Simulation summary

crystal & space group & system & method & remark & result \\
\hline
o-HfO2 & Pca2_1, No. 29 & fluorine–hydrogen defect pair (F_O–H_i), charge -1, spin 1/2, on the O site with 3 Hf at a mean 2.10 Å, about C1 symmetry, nucleus: O with 4 Hf at 2.10 to 2.24 Å, 3.93 Å from the atom with the most spin & DFT-HSE06 & this charge is never the stable one; the electron may be partly the host's own & isotropic part of the ¹⁷O hyperfine tensor -12.4 MHz; ¹⁷O dipolar hyperfine coupling T (A∥ = a_iso + 2T) -3.64 MHz; eQV_zz/h at the ¹⁷O nucleus -1.43 MHz; quadrupolar asymmetry parameter ηQ 0.36; N↑ − N↓ in the atom's Voronoi cell 0.061 electrons; s-projected spin magnetization within the atom's PAW sphere 0.001 electrons \\
α-Al2O3 & R-3c & Ir on Al's site, charge +2, spin 1, about C1 symmetry, nucleus: O with 3 Al at 1.93 to 2.11 Å and 1 Ir at 1.94 Å, 1.94 Å from the atom with the most spin & PBEsol on HSE06 geometries & - & isotropic part of the ¹⁷O hyperfine tensor -1.81 MHz; ¹⁷O dipolar hyperfine coupling T (A∥ = a_iso + 2T) 4.74 MHz; eQV_zz/h at the ¹⁷O nucleus -3.68 MHz; N↑ − N↓ in the atom's Voronoi cell 0.114 electrons \\
baddeleyite (ZrO2) & - & aluminum–chlorine defect pair (AlZr–ClO), charge -1, spin 1/2, on the O site with 3 Zr at a mean 2.09 Å, about C1 symmetry, nucleus: O with 4 Zr at 2.12 to 2.30 Å, 2.12 Å from the atom with the most spin & DFT-HSE06 & - & isotropic part of the ¹⁷O hyperfine tensor 1.20 MHz; ¹⁷O dipolar hyperfine coupling T (A∥ = a_iso + 2T) -6.53 MHz; eQV_zz/h at the ¹⁷O nucleus 0.29 MHz; quadrupolar asymmetry parameter ηQ 0.87; N↑ − N↓ in the atom's Voronoi cell 0.073 electrons; p-orbital spin population in the atom's PAW sphere 0.015 electrons \\
ZrHfO4 & Pc, No. 7 & carbon–yttrium defect pair (CO–YZr), polar orthorhombic phase, Hf and Zr in alternate (001) planes, charge +2, spin 1/2, on the O site with 2 Hf and 2 Zr at a mean 2.19 Å, about C1 symmetry, nucleus: O with 1 C at 1.38 Å, 2 Zr at 2.16 to 2.50 Å and 1 Hf at 2.30 Å, 1.38 Å from the atom with the most spin & DFT-HSE06 & - & isotropic part of the ¹⁷O hyperfine tensor -10.0 MHz; ¹⁷O dipolar hyperfine coupling T (A∥ = a_iso + 2T) -16.1 MHz; eQV_zz/h at the ¹⁷O nucleus -6.63 MHz; quadrupolar asymmetry parameter ηQ 0.53; N↑ − N↓ in the atom's Voronoi cell 0.094 electrons; s-projected spin magnetization within the atom's PAW sphere 0.001 electrons \\